PBE run on rhombohedral TiNbCN in No. 160 finished: DOS near EF (about ±0.2 eV) = 0.336 states/eV per atom, avg. Fermi velocity vF = 6.418 10⁵ m/s
PBE run on tetragonal V2CrO6 in No. 121 finished: DOS near EF (about ±0.2 eV) = 0.497 states/eV per atom, spin polarisation near the Fermi level = 95.28 %, highest spin moment of any atom = 1.389 μ_B
PW91 run on cubic PdCuPtSn in No. 216, on the lattice of AgCuPtSn finished: DOS near EF (about ±0.2 eV) = 0.436 states/eV per atom, avg. Fermi velocity vF = 8.112 10⁵ m/s
r²SCAN run on YGa3 in Pm-3m finished: DOS near EF (about ±0.2 eV) = 0.413 states/eV per atom, polycrystalline shear modulus in the Voigt-Reuss-Hill approximation = 42.51 GPa, Young's modulus (Voigt–Reuss–Hill average) = 107.4 GPa, elastic stiffness constant C11 = 136.0 GPa, elastic stiffness constant C12 = 45.20 GPa, elastic stiffness constant C44 = 40.69 GPa
PBE+D3(BJ) run on CdGe2CuO4 in Pmm2, at 6 GPa finished: DOS near EF (about ±0.2 eV) = 0.402 states/eV per atom
PBE+D3 run on rhombohedral AlBNSb in No. 160 finished: DOS near EF (about ±0.2 eV) = 0.145 states/eV per atom
optB88-vdW run on TaTi3Si3Ge in Pm, +3.6% shear strain between [100] and [010] finished: DOS near EF (about ±0.2 eV) = 0.609 states/eV per atom, ΔE vs. the undeformed cell = 3.113 meV atom⁻¹, tangential stress = 1.621 GPa
r2SCAN+rVV10 run on rhombohedral Nb4WCN4 in No. 160 finished: DOS near EF (about ±0.2 eV) = 0.391 states/eV per atom
AM05 run on MgCu2-type ZrV2, +2.4% biaxial strain in the (001) plane, other dimensions held finished: DOS near EF (about ±0.2 eV) = 2.217 states/eV per atom, ΔE vs. the undeformed cell = 17.99 meV atom⁻¹, average in-plane stress (σxx + σyy)/2 (tensile > 0) = 6.642 GPa
PW91 run on YInN2 in P4/mmm, -1% uniaxial strain along [110] (remark: doubtful) finished: DOS near EF (about ±0.2 eV) = 0.030 states/eV per atom
TPSS run on orthorhombic NbTa5IrPt in No. 25 finished: DOS near EF (about ±0.2 eV) = 0.718 states/eV per atom
r²SCAN run on monoclinic CoNi3Ge4 in No. 6 finished: DOS near EF (about ±0.2 eV) = 0.306 states/eV per atom